Calculated properties

| crystal | space group | system | theory | remark | result |
|---|---|---|---|---|---|
| the gas-phase reaction WO2F → WO2 + F | - | - | a collision-limit estimate on r²SCAN-D4//PBE0-D3(BJ) with Lindemann falloff | not checked against measurements | log10 of the upper-bound first-order rate constant (s⁻¹) at 300 °C under 100 Pa of N₂ -41.8 |
| low-density a-InGaZnO₄ (ρ = 5.24 g/cm³) | - | O atom (neighbours Ga at 1.89 Å (which has 4 O), Ga at 1.94 Å (4 O), Zn at 2.03 Å (4 O), Zn at 2.10 Å (5 O)), defect-free quenched configuration #2, spectral broadening 1 eV, measured ZnO peak used as the energy calibration standard | r²SCAN with a full core hole | not checked against measurements; a learned potential made the glass | O K-edge absorption intensity at the top of peak 1 of 2 (as a cross section) 1.55 Mb; O K-edge absorption cross section at the 2nd of 2 peaks 0.41 Mb |
| monoclinic HfO₂ | - | Snᵢ, most stable configuration on the diffusion path | r2SCAN | a rival form or path lies close; not checked against measurements | lowest principal value of the elastic dipole tensor for q = +4, EF = E_VBM (positive = expansive) 0.6 eV; intermediate principal double-force moment of the defect (elastic dipole, positive = expansive), charge +4, Fermi level at the top of the valence band 22.7 eV; largest principal value of the elastic dipole tensor in charge state +4 with the Fermi level at the VBM (positive for lattice expansion) 36.5 eV |
| gaseous c-C5F10 | - | name: decafluorocyclopentane | B2GP-PLYP-D3(BJ)//ωB97X-D3(BJ) | not checked against measurements | anion vertical electron detachment energy (VEDE) 1.77 eV |
| the aqueous equilibrium [Pd(H2O)4]²⁺ + C5H7O2⁻ ⇌ [Pd(C5H7O2)(H2O)2]⁺ + 2 H2O | - | ligand, in any protonation state: acetylacetonate | ωB97M-V/C-PCM//B3LYP-D4 with no outer waters | the same calculation in ωB97M-V/SMD missed its lab check; a structure keeps a stray imaginary mode | common logarithm of the equilibrium binding constant at 25 °C 35.6 |
| wurtzite AlN | P63mc | vacancy of N, net spin 0 μB at charge -1 and 1 μB at charge -2 | HISS | the spin is unsure; a lower electronic state was found; such values missed their lab check | vertical optical transition energy for electron ionization at q = -2 1.74 eV; vertical PL energy, valence band hole captured by the defect at q = -2 4.88 eV |
| the product complex of the gas-phase ligand exchange MoF5 + Al(CH3)3 → Mo(CH3)F4 + Al(CH3)2F | - | doublet | ωB97X-D3(BJ) (ωB97X-V for some structures) | - | ΔS with respect to the free reactants at 298 K and 1 bar -176.0 J/(mol K) |
| (101) face of alpha-cristobalite SiO₂ carrying 4.9 hydroxyls per square nanometre as single silanols | - | N atom (in C5H15N2Si; bonded to 2 C and Si; accepting an H bond from O) of the adsorbed product of the step O-H* + SiMe2(NMe2)2 → O-SiMe(NMe2)2* + CH4, surface coverage 0.61 nm⁻² | HSE06 ΔSCF on r²SCAN+rVV10 geometries | not checked against measurements; the product may have lower forms | N 1s core-electron binding energy shift (ΔCEBE) from N with 2 C and one Si as bonded neighbors in an isolated Me2Si(NMe2)2 molecule 0.80 eV |
| gas-phase dissociation Se(NMe2)2 → Se(NMe2) + NMe2 | - | - | ωB97M-V//ωB97X-D3(BJ) | not checked against measurements | bond dissociation energy D_0 1.78 eV |
| monoclinic Ga₂O₃ | - | C_O, charge +4, on the O site with 3 Ga at 1.84 to 1.94 Å, atom: O with 1 C at 1.28 Å and 1 Ga at 2.17 Å, 1.3 Å from the defect | r2SCAN | - | ground-state Bader charge of O -1.28 e; shift in the QTAIM atomic charge of O from its value in the defect-free crystal 0.03 e |
| GaN (wurtzite), Sb content 8.33% of cation sites | - | zero external stress, random alloy modelled by one Ga₄₄Sb₄N₄₈ SQS | HSE06 | not checked against measurements | longitudinal sound velocity v33^D 7.56 km/s |
| Sn₂Au₂Ba | P4/nmm | r2SCAN-relaxed structure | r²SCAN + Boltzmann transport with a constant mean free path | this method missed its lab check; so anisotropic that a polycrystal's value can lie far from the mean | single-band carrier concentration at 295 K from the absolute value of the mean RH 2.71 ×10²² cm⁻³; Hall mobility per nm of mean free path at 295 K 1.44 cm²/Vs |
| the reaction Rh(cyclo[CH2CHCHCHCHCH])(MeCp)* → Rh(MeCp)* + cyclo[CH2CHCHCHCHCH]* on Rh(211) | - | - | optB88-vdW//rev-vdW-DF2 | this method puts whole depositions too far uphill; a bond is so stretched that an adsorbate may be little more than its pieces | reaction energy with each species adsorbed separately -0.38 eV |
| oxygen vacancy near the HfO₂/Si(001) interface | - | HfO₂/Si(001) interface 1 (upper Si face), 2.7 Å into the a-HfO₂, site coordinated by 3 Hf | r2SCAN | one site in one model; one charge is only metastable; the same calculation in HSE06 missed its lab check | +1/0 CTL with respect to the VBM of Si 1.06 eV |
| Pca2₁ Hf₀.₅Zr₀.₅O₂ with 6.25% Ce on the cation sites | - | (111) film, -3% biaxial strain, Hf₁₅Zr₁₅Ce₂O₆₄ SQS cell, homogeneous polarization switching via the tetragonal phase | r²SCAN+rVV10 | - | average relative displacement of anions and cations on polarization reversal 0.600 Å; average effective charge carried by an anion during switching -1.96 e |
| pristine Cu(111) | - | C atom (in C8H8O2Ru; bonded to H, 2 C and Ru; one of 4 alike) of reacted tricarbonyl(1,3-cyclohexadiene)ruthenium (split into C8H8O2Ru (on Cu) and CO (on Cu)), surface coverage 1.14 nm⁻² | PBEsol ΔSCF on r²SCAN+rVV10 geometries | its lab check passed, but had no case like this; other products may be lower | BE(C 1s) relative to the Fermi edge with single-line experimental calibration 284.03 eV |